{"compound": "fluorine substituting for oxygen in amorphous InGaZnO4 with a low density of 4.75 g/cm³", "system": "averaged over sites", "method": "DD-PBE0", "remark": "a learned potential made the glass; not checked against measurements", "incorporation energy of ½F2 into the O vacancy (initial charge 0, final charge +1, Fermi energy at the CBM, negative if exothermic) [eV]": -3.65}
{"compound": "N on O's site in amorphous In-Zn oxide (In:Zn = 1:3)", "system": "at an O site originally bonded to Zn at 1.96 Å, Zn at 1.96 Å, Zn at 2.00 Å, Zn at 2.05 Å", "method": "HSE06 (relaxed in HSE06)", "remark": "a learned potential made the glass; not checked against measurements, and a related check on crystals missed; one site in one model", "incorporation energy of ½N2 into the O vacancy (initial charge 0, final charge -1, Fermi energy at the CBM, negative if exothermic) [eV]": -0.01, "incorporation energy of ½N2 into the O vacancy (initial charge +2, final charge -1, Fermi energy at the CBM, negative if exothermic) [eV]": -0.06}